tetragonal Cs2Pb2Cl3Br3 [P-4m2, #115] / PBEsol+D3 / m_e*: 0.21 m0